First-principles data

compound; space group; case; functional; work function φ [eV]
LaPtPdAl2; P4/nmm; (100) surface, 8.7 Å film; HSE12s; 3.8
Y2Rh2In(010) surface; No. 71; film thickness 11.6 Å; HSE06; 3.6
Sn2GeSi(10-10) surface; No. 164; film thickness: 11.0 Å, termination: H; LDA; 4.3
MgOsO4; Cmmm; (010) surface, 9.7 Å film; r2SCAN+D3(BJ); 5.9